DFT results

Calculations on the (10-10) surface plane of α-Ta2C (t_film = 5.4 Å) with DFT-LDA yield a density of states within about 0.2 eV of the Fermi level of 0.879 states/eV per atom. In the lab, InAs (F-43m) shows a longitudinal speed of sound of 4.35 km/s, a transverse speed of sound of 2.35 km/s and a Debye temperature of 249 K (sphalerite). With GGA-PBE, we obtain for zinc-blende InAs in F-43m (remark: doubtful: the k-mesh, or the interpolation on it, may be too coarse) a longitudinal speed of sound in a polycrystal of 3.726 km/s, a transverse speed of sound in a polycrystal of 1.883 km/s and an elastic Debye temperature of 203.1 K.